Calculated properties

A Ga-on-Hg substitution in monoclinic In4HgSeTe2 (P2/m, #10) (1 in 4) was studied in LDA, where its DOS near EF (about ±0.4 eV) equals 0.349 states/eV per atom.

Within PBEsol+DMFT, a Mn-on-Fe substitution (site 4 of 4) in trigonal NbMo3Fe8 (P3m1, #156) (1 in 24) is found to have a largest local d moment surviving at long times in the paramagnet of 0.624 μB and a largest unscreened (instantaneous) d-shell local moment of 2.067 μB.

Within PBEsol, orthorhombic Sr2MnPt3Si4 (C222, #21) is found to have a DOS near EF (about ±0.4 eV) of 0.544 states/eV per atom, a spin polarization near the Fermi level of -6.77 % and a largest atomic spin magnetic moment of 2.760 μB.

Within PBEsol, Sn substituting for Si in Pt3Si (C2/m) (1 in 8) is found to have a substitution energy of 1.27 eV.

Within AM05, a neutral O vacancy (3-fold site) in Cs4Sb2O5 (Cm) (44-atom cell, from the pure elements) (remark: doubtful: it includes the strain energy of another functional's geometry) is found to have a formation energy of 2.89 eV.

Neutral antisite Ga on the Sb sublattice (site 2 of 2) in rhombohedral Ga3PSb2 (R3, #146) (24-atom cell) was studied in r2SCAN, where its avg. 1NN radial relaxation around the defect (+ outward, − inward) equals -0.187 angstrom and its maximum host-atom displacement equals 0.208 angstrom.

The (110) facet of tetragonal RhCo (P4/mmm, #123) (9.2 Å film) was studied in WC, where its DOS near EF (about ±0.2 eV) equals 1.800 states/eV per atom, its spin polarization near the Fermi level equals -30.82 % and its largest atomic spin magnetic moment equals 1.943 μB.

The (11-20) surface of PtPd2Te3Se3 (P3m1) (7.8 Å film) was studied in r2SCAN, where its workfunction equals 4.91 eV.

The (110) facet of cubic CaLaPdAu (F-43m, #216) (5.1 Å film) was studied in r2SCAN, where its DOS near EF (about ±0.2 eV) equals 0.773 states/eV per atom.

Within PBEsol, trigonal ordered Ta0.75Nb0.25W2 (P3m1, #156) is found to have a DOS near EF (about ±0.4 eV) of 0.485 states/eV per atom.

Within r2SCAN, the (10-10) facet of trigonal Mg3RhPt2 (P-3m1, #164) (11.4 Å film) is found to have a nearest-neighbor distance averaged over all atoms of 2.631 angstrom, a z_max − z_min of the slab's atomic positions of 10.31 angstrom and a minimum interatomic distance of 2.506 angstrom.

Within PET-MAD-S 1.6+D3(BJ) (machine-learned potential), rhombohedral NbPo2H (R3m, #160) is found to have an elastic modulus C44 of 10.44 GPa and an isotropic Poisson ratio (VRH) of 0.264.

A Sb-on-S substitution (site 1 of 3) in trigonal ordered GeS0.5Se0.5 (P3m1, #156) (1 in 12) was studied in r2SCAN, where its calculated HOMO-LUMO gap equals 0.000 eV.

Within r2SCAN, a Ge-on-Al substitution in rhombohedral MgAu4Zn2Al (R-3m, #166) (1 in 4) is found to have a DOS near EF (about ±0.4 eV) of 0.250 states/eV per atom.

Within HSE06, the (11-20) facet of hexagonal YTlSSe (P63mc, #186) (6.0 Å film) is found to have a surface energy σ of 0.60 J m-2.

Within PBEsol+U, an Au-on-Ni substitution in orthorhombic Mg2NiO4 (Imma, #74) (1 in 8) is found to have a total spin moment per cell of 1 μB and a largest atomic spin magnetic moment of 0.883 μB.